Crystal & Case & Functional & Remark & Energy relative to the rutile phase [meV per formula unit] \\
\hline
α-PbO₂-like TiO₂ with Ge occupying 6 of the Ti sites in 8 formula units & one quasi-random cell, stress-free & r²SCAN+rVV10 & this method missed its lab check; these methods wrongly put other TiO2 phases below rutile; the α-PbO2-type cell's phonons weren't tested & 27.0 \\
(Sr, H) co-doped anatase TiO₂ (1 Sr_Ti + 2 H_i in 8 f.u.) & lowest arrangement found, stress-free & HSE06 on r²SCAN+rVV10 geometries & the same calculation in r2SCAN+rVV10 missed its lab check; the rutile cell is partly reconstructed; these methods wrongly put other TiO2 phases below rutile & -106.6 \\